4H-SiC (P63mc) with Cd on 2.78% of the Si sites (1.3×10²¹ cm⁻³), periodic array of neutral dopants, site beside 4 C (hexagonal), at the undoped r2SCAN lattice, site symmetry 3m, no spin-orbit coupling by DFT-r2SCAN (remark: not checked against measurements; another form is close in energy, and other methods may prefer it) => dopant-induced shift of the lowest split conduction-band-edge level in the minority spin channel 0.072 eV, spectral weight w of the lowest-lying sublevel of the minority-spin conduction-band edge 68 %, energy of the second-lowest minority-spin CBM-derived level relative to the undoped CBM 0.359 eV, 2nd-lowest Ec sublevel spectral weight (minority spin) 26 %
MgZn3Se4 (P-43m), Ta dopant on a Mg site (Ta_{Mg}), ordered alloy by DFT-HSE06 => ZPL position for electron capture by a center of charge +2 1.56 eV, Franck–Condon shift for electron capture at charge +2 0.32 eV, mean phonon energy ħω for electron capture at q = +2 24 meV, lower-bound Huang-Rhys factor for capture of an electron by the defect with charge +2 13.3, classical electron capture barrier for charge state +2 1.19 eV, Eem (radiative e⁻ capture, initial charge +2) 1.24 eV
reaction HCl + Hf(OH)3(OHfF2(OH)) → HfF2Cl(OH) + Hf(OH)4 in aqueous solution, undissociated species, c = 1 mol/L, pure H2O as implicit solvent only by PBE0-D3(BJ)/SMD//B3LYP-D4 (remark: checked against only a few measurements) => G(products) − G(reactants) at 25 °C -18.8 kJ/mol
wurtzite GaN (P63mc), interstitial O atom (O_{i}), +1 charge state with 1 unpaired e⁻ by PBEsol (partly with r2SCAN force constants) + T-matrix (remark: not checked against measurements; the defect's scattering is probably a little low; a charged defect's resonance can depend on the cell's size; leaves out scattering by the defect's spin or reorientation; from a small supercell, whose images affect the defect strongly) => lowest resonance frequency of phonon scattering from scattering phase shifts, sharp and broad resonances alike 3.6 THz
unpassivated (10-10) face of wurtzite ZnO, ordered monolayer of the alcohol C10H5F17O (R-OH → RO* + H*, R = 1H,1H,2H,2H-perfluorodecyl, H* on a surface anion), 1-molecule cell, 1.99 molecules/nm² by rev-vdW-DF2 (remark: not checked against measurements) => grafting energy per molecule from the vapour onto the ungrafted surface (favourable when negative) -2.05 eV, ΔE_rxn per unit area (vs uncoated surface + gas, negative if exothermic) -4.1 eV/nm²
wurtzite AlN, complex formed by a Li dopant on an Al site and a Mg dopant on an Al site (Li_{Al}–Mg_{Al}), charge -1, spin 1, about Cs symmetry, nucleus: Al with 4 N at 1.87 to 1.91 Å, 5.0 Å from the atom with the most spin by DD-PBE0 on HSE06 geometries => ²⁷Al CQ 5.61 MHz, spin-up minus spin-down electron count in the atom's Voronoi cell 0.000 electrons
Ta2N (P-31m), dissolved Cr, rich limits set by the pure elements or spontaneous vacancies, ignoring other compounds by RPBE on r2SCAN geometries (remark: the same calculation in r2SCAN missed its lab check) => equilibrium activation energy for diffusion by the Ta vacancy mechanism, relative to its most stable site (Ta-rich limit) 4.79 eV, equilibrium activation energy for diffusion by the Ta vacancy mechanism, relative to its most stable site (N-rich limit) 3.61 eV
bare TiO2 anatase (101) surface, C atom (bonded to H, 2 C and Mg; one of 2 alike) of intact adsorbed MgCp2, surface coverage 0.86 nm⁻² by HSE06 ΔSCF on r2SCAN+rVV10 geometries (remark: not checked against measurements; partly dissociated, with a bond stretched by over 18%) => C 1s core-level shift with respect to C bound to H, 2 C and Mg in gas-phase magnesocene -1.15 eV
amorphous ternary oxide containing indium and gallium in a mole ratio of 1 to 1, O atom (bonded to 4 In; 2.99 Å from the defect) at interstitial H (charge +1; as a hydroxyl; nearest metals In at 2.7 Å, In at 2.7 Å, In at 2.8 Å, Ga at 3.0 Å and Ga at 3.4 Å) by LAK on r2SCAN geometries (remark: such values missed their lab check; a learned potential made the glass) => electric quadrupole coupling constant C_Q of the O-17 nucleus 1.45 MHz
(010)-oriented β-Ga2O3 with a hydroxylated surface (terminal OH: 5.8 × 10¹⁴ cm⁻², bridging OH: 5.8 × 10¹⁴ cm⁻²), C atom (in C11H25HfN3; bonded to H, 2 C and Hf; one of 5 alike) of reacted HfCp(NMe2)3 (turned into C11H25HfN3 (with H2 from the slab, on O)), surface coverage 0.73 nm⁻² by HSE06 ΔSCF on r2SCAN+rVV10 geometries (remark: not checked against measurements; other products may be lower) => ΔEB(C 1s) vs. C bonded to H, 2 C and Hf in HfCp(NMe2)3(g) 0.07 eV
zircon-type HfSiO4, Y dopant on a Hf site (Y_{Hf}), total magnetization (μB): 1 for q = 0, 0 for q = -1 by DFT-HSE06 (remark: depends on the cell's size; such values missed their lab check) => structural relaxation energy of the q = 0 state from the atomic positions of the q = -1 state 0.50 eV, Huang–Rhys factor in charge state 0, starting from the geometry of charge state -1 11, effective vibrational quantum ħΩ at charge 0 along the generalized coordinate Q between charge states 0 and -1 26 meV, structural relaxation energy of the q = -1 state from the atomic positions of the q = 0 state 1.67 eV, Huang–Rhys factor in charge state -1, starting from the geometry of charge state 0 46, effective vibrational quantum ħΩ at charge -1 along the generalized coordinate Q between charge states 0 and -1 32 meV
A-type La2O3, Sb dopant on a La site (Sb_{La}), total magnetic moment 0 μB for q = +2 and 1 μB for q = +1, metastable configuration at q = +2 by HISS (remark: one charge is never the lowest (negative U); such values missed their lab check) => vertical emission energy for radiative electron capture at charge state +2 1.48 eV, vertical optical transition energy for electron ionization at q = +1 4.95 eV
Si dangling bond with two C back-bonds and one N back-bond near the nitridated SiO2/4H-SiC(11-20) interface, 0.6 Å into the 4H-SiC from interface 1, total charge 0, reaction: Si• + H2O → Si-OH + H by LC-ωPBE + transition-state theory with a kT/h prefactor (remark: one path at one site in one model; the bonds that change differ from those named; not checked against measurements) => log10 of the backward rate constant in s⁻¹, including ZPE correction, at 125 °C -3.8, log10 of the backward rate constant in s⁻¹, including ZPE correction, at 400 °C 3.3
an intermediate of the gas-phase silylation RhCl(PF3)2 + SiHCl3 → Rh(SiCl3)(PF3)2 + HCl, singlet, whose only reacting bonds are the old Rh-Cl and the new Rh-Si by ωB97X-D3(BJ) => H–Cl distance (bond formed in the reaction) 3.84 Å, Mayer bond order of the new H–Cl bond made by the reaction 0.04
beryllium and silicon co-doped AlN, hexagonal BN-like polymorph with planarity enforced, 4.17% and 4.17% of cation sites respectively, zero stress, one Al44Be2Si2N48 special quasirandom structure (SQS) by DFT-r2SCAN (remark: the same calculation in HSE06 missed its lab check) => calculated electronic band gap (counting any defect levels) 3.9 eV
isolated Pt adatom on single-layer MoSe2, adsorption only, no surface reaction by DFT-PBEsol (remark: the same calculation in r2SCAN+rVV10 missed its lab check; the program warned about an electronic state) => E_bind vs. free atom (> 0 if bound) 3.43 eV